PBEsol ΔSCF on r2SCAN+rVV10 geometries run on bare, unpassivated (111) Cu2O, O atom (bonded to C; one of 5 alike) of intact adsorbed Mo(CO)6, coverage 0.81 × 10¹⁴ cm⁻² (remark: not checked against measurements; another termination may be more stable; the surface is metastable, as it has a lower form; partly dissociated, with a bond stretched by over 18%; includes a rearrangement of the slab; a bond of the surface opens; less sure, as electrons probably drifted into a level that the hole pulls down) finished: core-level O 1s binding-energy shift (relative to O bonded to C in gaseous hexacarbonylmolybdenum) = -1.47 eV
r2SCAN+rVV10 run on WCl5 adsorbed on amorphous HfO2 with 6.7 F per nm², coverage 0.84 per nm², intact (remark: one small patch, and a learned potential made the glass; the surface is metastable, as it has a lower form; a bond of the surface opens) finished: net Bader charge on the adsorbate = -0.33 e, vacuum level shift on adsorption = 0.97 eV, magnitude of the adsorbate's Hirshfeld spin moment = 1.01 μB
RPBE//rev-vdW-DF2 run on CH3O adsorbed on Mo(110) precovered with 1.1 PhMe per nm², surface cell area 1.75 nm² (remark: the same calculation in rev-vdW-DF2 missed its lab check on clean surfaces; the clean surface's cell may differ in width) finished: change in adsorption energy from the clean surface (positive if weaker) = 0.10 eV
r2SCAN run on amorphous In-Ga-Zn oxide (In:Ga:Zn = 1:1:4), O atom (bonded to 1 Ga and 3 Zn; to 1 In, 1 Ga and 2 Zn without the defect; 3.51 Å from the defect) at interstitial H (charge -1; as a hydroxyl; nearest metals Zn at 2.3 Å, Zn at 2.7 Å, Zn at 2.7 Å, Ga at 2.8 Å and In at 2.8 Å) (remark: not checked against measurements; a learned potential made the glass; metals trap two of the electrons, and in HSE06 such forms are almost never as stable as charge +1; includes a lasting rearrangement of the glass; without the cell's charged background, about 0.2 eV higher per unit of positive charge; with the core hole its sign may differ) finished: initial-state O 1s binding-energy shift (relative to its element's mean in the defect-free film) = 0.23 eV, initial-state O 1s binding-energy shift (relative to the same atom without the defect) = 0.18 eV
r2SCAN with HSE06 band edges + a polaron self-interaction correction run on ordered Mg0.125Zn0.875Se (#216), substitutional silicon on the selenium site, ordered alloy, 16e site, 4 Zn neighbours at a mean 2.47 Å, pure elements as reservoirs (remark: not checked against measurements) finished: formation energy with Fermi level in mid gap = 4.33 eV, most stable charge with Fermi level in mid gap = -1 e
r2SCAN+rVV10 run on α-quartz SiO2(10-10) with 7.6 vicinal silanols per nm², etch step (*O)3Si(OH) + HF(g) + HF(g) → (*O)2SiF(OH) + *OH + HF(g) (HF breaking the Si-O back bond, with a second HF as the proton's relay), 1.31 nm² cell finished: zero-point correction to the activation barrier (from the adsorbed state) = -0.04 eV, zero-point correction to the transition-state energy (relative to the separated reactants) = 0.12 eV, zero-point correction to the co-adsorption energy of both molecules before reaction = 0.16 eV, zero-point correction to the reaction energy (from the separated reactants to the separated products) = 0.11 eV
optB88-vdW on rev-vdW-DF2 geometries run on clean tungsten (110) surface, ordered monolayer of the carboxylic acid C7HF5O2 (R-COOH → RCOO* + ½ H2, R = pentafluorophenyl), surface density 2.83 molecules per nm², 1 in each cell (remark: not checked against measurements; a carboxylate has bent over, and binds through its carbon too) finished: reaction energy per molecule (from the uncoated surface and the gas, negative if favourable) = -2.72 eV
PBEsol run on one Ni adatom at the A step of Pt(111), the step with a square microfacet finished: distance to the nearest Pt atom (at the step's foot) = 2.44 Å, Bader charge (at the step's foot) = 0.38 e, magnitude of its Hirshfeld spin moment (at the step's foot) = 0.85 μB
LDA run on P42/nmc ZrO2 with S replacing 1.56% of the anions, unstrained Zr32O63S supercell (remark: not checked against measurements) finished: shortest edge of the pseudocubic cell = 5.058 Å, middle edge of the pseudocubic cell = 5.064 Å, longest edge of the pseudocubic cell = 5.154 Å
r2SCAN+rVV10 run on HfS2 (#164), 1T, uniaxial stress, tensile along [10-10], other stress components fully relaxed (remark: not checked against measurements; in r2SCAN+rVV10 an instability sets in before the peak) finished: engineering tensile strain at the peak stress = 22.5 %
a mean-field microkinetic model on RPBE//rev-vdW-DF2 (worse than guessing on published processes) run on Ni2Al3 film grown by thermal ALD from sequential Ni(PF3)4 and AlH(CH3)2 exposures, in that order, on Al-terminated Ni2Al3(10-11), doses: 10 Pa for 2 s then 100 Pa for 10 s, with 5 s purges (remark: this model missed its lab check; the cycles deposit an excess of the co-reactant's metal, with solid C favoured; the co-reactant alone keeps depositing its own metal; not yet steady) finished: net Al growth per cycle (300 °C) = 3500 atoms/nm², net Ni growth per cycle (300 °C) = 0.00 atoms/nm²
PBEsol run on V/GaN(10-10) (single adatom, bare surface) (remark: the same calculation in r2SCAN+rVV10 missed its lab check on metal adatoms; the adatom is metastable, as it's lower once it enters or rearranges the surface; functionals disagree on its spin) finished: adsorption energy from the free atom (negative if bound) = -3.938 eV
ωB97M-V//ωB97X-D3(BJ) run on product complex of the gas-phase abstraction Pt(CH3)3Cp + F → Pt(CH2)(CH3)2Cp + HF, doublet spin state (remark: not checked against measurements) finished: enthalpy at 298 K relative to the separated reactants = -174.5 kJ/mol
HSE06 run on diamond cubic Si (#227), pair made of substitutional tellurium and substitutional tellurium, lowest-energy configuration for each charge state finished: relaxation volume (charge +1, Fermi level at the valence band top) = 24.2 Å³, relaxation volume (charge +1, Fermi level at the conduction band bottom) = 21.3 Å³, slope of the formation energy with tensile biaxial strain in the (001) plane (charge +1, Fermi level at the valence band top) = -186 meV/%, slope of the formation energy with tensile strain under uniaxial stress along [110] (charge +1, Fermi level at the valence band top, minimum over orientations) = -102 meV/%, slope of the formation energy with tensile strain under uniaxial stress along [110] (charge +1, Fermi level at the valence band top, maximum over orientations) = -72 meV/%
DD-PBE0 on HSE06 geometries run on 2H-AlN, substitutional tungsten on the aluminum site, net charge +1, S = 1 spin state, roughly trigonal (C_3v) finished: net spin on all the Al atoms = 0.15 electrons, net spin on all the N atoms = 0.40 electrons, net spin on all the W atoms = 1.45 electrons
collision-limit rate theory on ωB97M-V//ωB97X-D3(BJ) run on exchange reaction WH2Br3(g) + BH3(g) → WH3Br2(g) + BH2Br(g) (remark: not checked against measurements; no saddle was found, and the real rate may be far lower; strong spin-orbit coupling is left out) finished: log10 of an upper bound on the reaction probability per collision (100 °C, high-pressure limit) = -2.9, log10 of an upper bound on the reaction probability per collision (200 °C, high-pressure limit) = -2.2, log10 of an upper bound on the reaction probability per collision (300 °C, high-pressure limit) = -1.7, log10 of an upper bound on the reaction probability per collision (400 °C, high-pressure limit) = -1.4
HSE06 run on wurtzite ZnO, pair made of substitutional silver on the zinc site and substitutional sodium on the zinc site, charge -1, spin 1/2, about Cs symmetry, nucleus: Na with 4 O at 2.17 to 2.25 Å, part of the defect, 2.96 Å from the atom with the most spin (remark: sensitive to the k-mesh; the isotropic part lacks core polarization) finished: isotropic ²³Na hyperfine coupling a = -3.92 MHz, axial ²³Na hyperfine coupling b (A∥ = a + 2b) = -0.56 MHz
transition-state theory with Eckart tunneling on r2SCAN-D4//ωB97X-D3(BJ) run on protonolysis reaction MoO2I2(g) + H2O2(g) → MoO2(OOH)I(g) + HI(g) (remark: the same calculation in ωB97M-V missed its lab check on rates) finished: log10 of the rate constant in cm³ molecule⁻¹ s⁻¹ (100 °C, high-pressure limit) = -18.4, log10 of the rate constant in cm³ molecule⁻¹ s⁻¹ (200 °C, high-pressure limit) = -17.6, log10 of the rate constant in cm³ molecule⁻¹ s⁻¹ (300 °C, high-pressure limit) = -17.1, log10 of the rate constant in cm³ molecule⁻¹ s⁻¹ (400 °C, high-pressure limit) = -16.7
r2SCAN-D4//rev-vdW-DF2 run on solid Mn(C13H19)(CO)2 (C13H19 has SMILES C=CCCc1c(C)c(C)c(C)[c-]1C), molecular crystal, P21/c symmetry, primitive-cell Z = 4, hypothetical structure with the Re analogue as template (remark: the same calculation in rev-vdW-DF2 missed its lab check on differences between like compounds) finished: static sublimation energy (no vibrations) = 98.5 kJ/mol, sublimation enthalpy at 298 K (estimated as the static energy minus 2RT) = 93.5 kJ/mol, D4 dispersion part of the static sublimation energy = 63.1 kJ/mol
r2SCAN+rVV10//rev-vdW-DF2 run on Cu(cyclo[CCH2CH2CHCHCH2CH2CH])(hfac) adsorbed on Al/Cu-terminated θ-CuAl2(101), hfac: hexafluoroacetylacetonate (remark: the same calculation in rev-vdW-DF2 missed its lab check) finished: formation energy (against Cu(s), CH4(g), H2O(g), HF(g) and H2(g)) = 17.35 eV
rev-vdW-DF2 run on hydrogen in-diffusion at Cu(100), 10.2 at./nm² of adsorbed H (6 per simulation cell), surface-to-subsurface migration of the weakest-bound atom between its most stable sites, final depth up to 2.15 Å, others as surface spectators (remark: not checked against measurements; metastable, as a structure with another adatom moved lies lower; a lower minimum on the outer side makes the barrier from there higher; rough, as the saddle is mainly a motion of other atoms; the saddle leads to a state with another adatom moved) finished: zero-point correction to the barrier = -0.03 eV, rate prefactor (300 °C) = 8.6e+12 s⁻¹
PBEsol on HSE06 geometries run on SiO2 on a 4H-SiC(1-100) substrate, interstitial H (charge -1; 1.7 Å into the 4H-SiC from the interface; nearest its centre are H at 0.0 Å, C at 1.1 Å and Si at 2.0 Å) in a stack (remark: atoms' shifts narrowly missed their lab check; one small model of the interface) finished: initial-state C 1s binding-energy shift caused by the defect (one atom 1.1 Å from the defect's centre) = -2.29 eV, initial-state Si 2p binding-energy shift caused by the defect (one atom 2.0 Å from the defect's centre) = -0.62 eV, initial-state C 1s binding-energy shift caused by the defect (one atom 2.1 Å from the defect's centre) = -0.62 eV, initial-state Si 2p binding-energy shift caused by the defect (one atom 2.1 Å from the defect's centre) = -0.53 eV, initial-state Si 2p binding-energy shift caused by the defect (one atom 2.2 Å from the defect's centre, the lower in value of 2 sorts there) = -0.60 eV, initial-state Si 2p binding-energy shift caused by the defect (one atom 2.2 Å from the defect's centre, the higher in value of 2 sorts there) = -0.34 eV
r2SCAN run on amorphous mixed oxide of indium, gallium and zinc in the atomic proportions 3:2:1, Ga atom (with a share of the trapped electrons; neighbours O at 1.84, 1.91 and 1.96 Å; nearest metal Ga at 2.54 Å; 3.81 Å from the defect) at an O vacancy holding one H (charge -1; as H on metal; the missing O was bonded to 2 In and 2 Ga; nearest metals Ga at 1.7 Å, Ga at 1.9 Å, In at 2.9 Å, In at 3.4 Å and In at 3.4 Å) (remark: not checked against measurements; a learned potential made the glass; it may ionize in a larger cell; metals trap two of the electrons, and in HSE06 such forms are almost never as stable as charge +1; includes a lasting rearrangement of the glass; without the cell's charged background, about 0.2 eV higher per unit of positive charge; with the core hole its sign may differ) finished: initial-state Ga 1s binding-energy shift (relative to its element's mean in the defect-free film) = 0.12 eV, initial-state Ga 1s binding-energy shift (relative to the same atom without the defect) = -0.14 eV
HSE06 run on bixbyite In2O3, pair made of substitutional nitrogen on the oxygen site and substitutional zinc on the indium site, charge +3, spin 1/2, on the In site with 6 O at a mean 2.19 Å, about C1 symmetry, nucleus: In with 6 O at 2.11 to 2.29 Å, 3.1 Å from the atom with the most spin finished: quadrupole coupling eQVzz/h of ¹¹⁵In = 204 MHz, field-gradient asymmetry η = 0.35, net spin on the atom (in its Voronoi cell) = 0.007 electrons, net s spin on the atom (in its PAW sphere) = 0.003 electrons, net p spin on the atom (in its PAW sphere) = 0.004 electrons, net d spin on the atom (in its PAW sphere) = 0.003 electrons